DFT results

crystal & symmetry & system & functional & remark & workfunction [eV] & experimental value \\
\hline
ordered HfS0.5SeTe0.5 & - & Nb_Hf center (next to 2 S, 2 Se and 2 Te) in a sheet, dopant: Nb, 8.33% & DFT-r2SCAN & - & 5.0 & - \\
InSn & P4/mmm & (110) face, 4.7 Å thick film & DFT-PBE & - & 4.3 & - \\
TiPtSe2Te2 & - & sheet & DFT-r2SCAN & doubtful & 5.1 & - \\
FeB-type LaSi & Pnma & (001) surface, 5.9 Å film & DFT (LDA) & - & 3.1 & - \\
VC (vanadium monocarbide) & - & (001) film, about 8 Å thick, with zirconium in place of the outermost vanadium & DFT-PBEsol & - & 4.4 & - \\
TaTi2Se6 & C2/m & sheet, 1-layer & r2SCAN+rVV10 & - & 5.2 & - \\
rock-salt NbC & Fm-3m & (001) surface, 6.7 Å film & DFT-PBE & - & 3.5 & NbC (Fm-3m): work function = 3.8 eV \\
WMoSi4 & - & (010) film, about 8 Å thick ({001} on the underlying tetragonal axes) & DFT-PBE & - & 4.4 & - \\